Calculated properties

| Formula | Symmetry | Functional | Formation energy per atom [eV per atom] |
|---|---|---|---|
| Ca-La-Ni compound CaLa3Ni14 | R3m | DFT (r2SCAN) | -0.23 |
| silver magnesium mercury fluoride AgMgHg2F8 | P-1 | DFT (r2SCAN) | -2.04 |
| Fe2Pd3Pt2 | C2/m | DFT (r2SCAN) | -0.22 |
| TlCuFeF6 | C2 | r2SCAN+U | -2.21 |
| Cu-Ga-Al compound CuGaAl4 | I41/amd | DFT (r2SCAN) | -0.09 |
| La-Ni-Rh compound La8Ni2Rh | C2/m | DFT (r2SCAN) | -0.26 |
| platinum telluride PtTe | R-3m | r2SCAN+rVV10 | -0.33 |
| Hf3Zr2Fe2 | C2/m | DFT (r2SCAN) | -0.03 |